DFT results

Crystal  Space group  System  Functional  min. optical phonon freq. at Γ (imag. as negative) [1/cm]
ScInO3  R3c  -0.5% biaxial strain in the (10-10) plane  MACE-MPA-0 (machine-learned potential)  136.8
Ti₂Ta  No. 156  -  EAM (force field)  50.78